PBEsol run on La7Al (Fm-3m) finished: formation energy per atom = -0.07 eV per atom
RPA@r2SCAN run on orthorhombic NbV2Si6 (C222) finished: formation energy per atom = -0.41 eV per atom
HSE06 run on LiSr2NTe (P4/mmm) (remark: doubtful: it includes the strain energy of another functional's geometry) finished: formation energy per atom = -1.06 eV per atom
r2SCAN run on Ti2ZnSn (I-4m2) finished: formation energy per atom = -0.25 eV per atom
HSE06 run on orthorhombic In2B2AsSb3 (Pmm2) finished: formation energy per atom = 0.30 eV per atom
LDA run on monoclinic InGa2As2Sb (Cm) finished: formation energy per atom = -0.18 eV per atom
PBEsol run on orthorhombic CuSn2 (Pnnm) finished: formation energy per atom = 0.03 eV per atom
PBEsol+D3(BJ) run on orthorhombic Hg4Br3Cl3I2 (Fmm2) (remark: doubtful: it includes the strain energy of another functional's geometry) finished: formation energy per atom = -0.68 eV per atom
MACE-MPA-0 (machine-learned potential) run on monoclinic Sr2Bi2O2S3 (C2/m) finished: formation energy per atom = -1.61 eV per atom
LDA run on tetragonal Ti2TaIr (P42/mmc) finished: formation energy per atom = -0.58 eV per atom
LDA run on rhombohedral CdHgSTe (R3m) (remark: doubtful: it includes the strain energy of another functional's geometry) finished: formation energy per atom = -0.31 eV per atom
r2SCAN run on Ge3Si6C (Cm) finished: formation energy per atom = 0.20 eV per atom